Calculated properties

We ran r2SCAN+rVV10 on HfPSe (No. 129) and found that its exfoliation energy is 26.5 meV Å⁻², its layer exfoliation energy (ΔE<sub>exf</sub>) is 56 meV/atom, its monolayer DOS at E<sub>F</sub> is 0.23 per eV per atom, its monolayer WF is 4.31 eV and its layer thickness between outermost atomic planes is 6.35 Å.